Calculated properties

formula & system & theory & remark & result \\
\hline
gas-phase reaction SiMe2(NMe2)2 + NH3 → SiMe2(NH2)(NMe2) + HNMe2 & - & transition-state theory on ωB97M(2)//PBE0-D3(BJ) & not checked against measurements; the barrier from the reactants' complex may be much higher & log10 of the rate per molecule in s⁻¹ under 100 Pa of the co-reactant (200 °C) -13.8; log10 of the rate per molecule in s⁻¹ under 100 Pa of the co-reactant (300 °C) -11.0; log10 of the rate per molecule in s⁻¹ under 100 Pa of the co-reactant (400 °C) -9.1 \\
gas-phase reaction LaMe3 + NH3 → LaMe2(NH2) + CH4 & - & transition-state theory on ωB97M-V//PBE0-D3(BJ) & not checked against measurements; the reactants first form a complex; the barrier from the reactants' complex may be much higher & log10 of the rate per molecule in s⁻¹ under 100 Pa of the co-reactant (200 °C) 7.0; log10 of the rate per molecule in s⁻¹ under 100 Pa of the co-reactant (300 °C) 6.2; log10 of the rate per molecule in s⁻¹ under 100 Pa of the co-reactant (400 °C) 5.7 \\
the gas-phase reaction TaH5 + HF → TaH4F + H2 & - & transition-state theory on r²SCAN-D4//PBE0-D3(BJ) & not checked against measurements; the reactants first form a complex; the barrier from the reactants' complex may be much higher; at the collision or kT/h limit & log10 of the rate per molecule in s⁻¹ under 100 Pa of the co-reactant (200 °C) 7.0; log10 of the rate per molecule in s⁻¹ under 100 Pa of the co-reactant (300 °C) 6.9; log10 of the rate per molecule in s⁻¹ under 100 Pa of the co-reactant (400 °C) 6.9 \\
gas-phase reaction SiH3Me + HF → SiH2MeF + H2 & - & transition-state theory on PBE0-D3(BJ) & not checked against measurements; the barrier from the reactants' complex may be much higher & log10 of the rate per molecule in s⁻¹ under 100 Pa of the co-reactant (200 °C) -9.1; log10 of the rate per molecule in s⁻¹ under 100 Pa of the co-reactant (300 °C) -6.8; log10 of the rate per molecule in s⁻¹ under 100 Pa of the co-reactant (400 °C) -5.2 \\
gas-phase reaction Rh(acac)(chd) + H2 → RhH(chd) + Hacac & acac: acetylacetonato, chd: 1,3-cyclohexadiene & transition-state theory on ωB97M-V//PBE0-D3(BJ) & not checked against measurements; the saddle lies below the separated products; oxidative addition wasn't searched & log10 of the rate per molecule in s⁻¹ under 100 Pa of the co-reactant (200 °C) -7.3; log10 of the rate per molecule in s⁻¹ under 100 Pa of the co-reactant (300 °C) -5.3; log10 of the rate per molecule in s⁻¹ under 100 Pa of the co-reactant (400 °C) -3.9 \\
gas-phase reaction Si(OtBu)4 + H2S → Si(OtBu)3(SH) + tBuOH & - & transition-state theory on ωB97M(2)//ωB97M-V & not checked against measurements; the barrier from the reactants' complex may be much higher & log10 of the rate per molecule in s⁻¹ under 100 Pa of the co-reactant (200 °C) -17.5; log10 of the rate per molecule in s⁻¹ under 100 Pa of the co-reactant (300 °C) -14.1; log10 of the rate per molecule in s⁻¹ under 100 Pa of the co-reactant (400 °C) -11.6 \\
gas-phase reaction Sc(OEt)3 + H2O → Sc(OH)(OEt)2 + EtOH & - & transition-state theory on ωB97M(2)//PBE0-D3(BJ) & not checked against measurements; the saddle lies below the separated products; the reactants first form a complex; the barrier from the reactants' complex may be much higher & log10 of the rate per molecule in s⁻¹ under 100 Pa of the co-reactant (400 °C) 6.4 \\
gas-phase reaction SnMe(NMe2)3 + HF → SnMeF(NMe2)2 + HNMe2 & - & transition-state theory on r²SCAN-D4//PBE0-D3(BJ) & not checked against measurements; the reactants first form a complex; the barrier from the reactants' complex may be much higher; at the collision or kT/h limit & log10 of the rate per molecule in s⁻¹ under 100 Pa of the co-reactant (400 °C) 6.9 \\
gas-phase reaction In(OtBu)3 + H2O → In(OH)(OtBu)2 + tBuOH & - & transition-state theory on PBE0-D3(BJ) & not checked against measurements; the saddle lies below the separated products; the reactants first form a complex; the barrier from the reactants' complex may be much higher & log10 of the rate per molecule in s⁻¹ under 100 Pa of the co-reactant (400 °C) 6.6 \\
the gas-phase reaction TiCp2Cl2 + NH3 → TiCpCl2(NH2) + CpH & - & transition-state theory on CCSD(T)//PBE0-D3(BJ) & not checked against measurements; the barrier from the reactants' complex may be much higher & log10 of the rate per molecule in s⁻¹ under 100 Pa of the co-reactant (200 °C) -12.3; log10 of the rate per molecule in s⁻¹ under 100 Pa of the co-reactant (300 °C) -9.6; log10 of the rate per molecule in s⁻¹ under 100 Pa of the co-reactant (400 °C) -7.7 \\
gas-phase reaction IrCp(chd) + NH3 → Ir(NH2)(chd) + CpH & chd: 1,3-cyclohexadiene & transition-state theory on ωB97M-V//PBE0-D3(BJ) & not checked against measurements; the saddle lies below the separated products; the barrier from the reactants' complex may be much higher & log10 of the rate per molecule in s⁻¹ under 100 Pa of the co-reactant (200 °C) -17.3; log10 of the rate per molecule in s⁻¹ under 100 Pa of the co-reactant (300 °C) -13.9; log10 of the rate per molecule in s⁻¹ under 100 Pa of the co-reactant (400 °C) -11.5 \\
gas-phase reaction Al(acac)3 + HF → AlF(acac)2 + Hacac & acac: acetylacetonato & transition-state theory on ωB97M-V//PBE0-D3(BJ) & not checked against measurements; the barrier from the reactants' complex may be much higher & log10 of the rate per molecule in s⁻¹ under 100 Pa of the co-reactant (200 °C) -8.7; log10 of the rate per molecule in s⁻¹ under 100 Pa of the co-reactant (300 °C) -6.6; log10 of the rate per molecule in s⁻¹ under 100 Pa of the co-reactant (400 °C) -5.2 \\
gas-phase reaction SbH3 + H2O → SbH2(OH) + H2 & - & transition-state theory on ωB97M-V//PBE0-D3(BJ) & not checked against measurements; the barrier from the reactants' complex may be much higher & log10 of the rate per molecule in s⁻¹ under 100 Pa of the co-reactant (200 °C) -15.8; log10 of the rate per molecule in s⁻¹ under 100 Pa of the co-reactant (300 °C) -12.4; log10 of the rate per molecule in s⁻¹ under 100 Pa of the co-reactant (400 °C) -10.0 \\
gas-phase reaction Al(NEt2)3 + NH3 → Al(NH2)(NEt2)2 + HNEt2 & - & transition-state theory on PBE0-D3(BJ) & not checked against measurements; the saddle lies below the separated products; the reactants first form a complex; the barrier from the reactants' complex may be much higher & log10 of the rate per molecule in s⁻¹ under 100 Pa of the co-reactant (200 °C) 5.6; log10 of the rate per molecule in s⁻¹ under 100 Pa of the co-reactant (300 °C) 5.0; log10 of the rate per molecule in s⁻¹ under 100 Pa of the co-reactant (400 °C) 4.5 \\
the gas-phase reaction GaBr3 + H2S → GaBr2(SH) + HBr & - & transition-state theory on CCSD(T)//PBE0-D3(BJ) & not checked against measurements; the saddle lies below the separated products; the barrier from the reactants' complex may be much higher & log10 of the rate per molecule in s⁻¹ under 100 Pa of the co-reactant (200 °C) -0.5; log10 of the rate per molecule in s⁻¹ under 100 Pa of the co-reactant (300 °C) 0.0; log10 of the rate per molecule in s⁻¹ under 100 Pa of the co-reactant (400 °C) 0.4 \\
the gas-phase reaction Si(OiPr)4 + HF → SiF(OiPr)3 + iPrOH & - & transition-state theory on PBE0-D3(BJ) & not checked against measurements; the barrier from the reactants' complex may be much higher & log10 of the rate per molecule in s⁻¹ under 100 Pa of the co-reactant (200 °C) -3.3; log10 of the rate per molecule in s⁻¹ under 100 Pa of the co-reactant (300 °C) -2.3; log10 of the rate per molecule in s⁻¹ under 100 Pa of the co-reactant (400 °C) -1.5 \\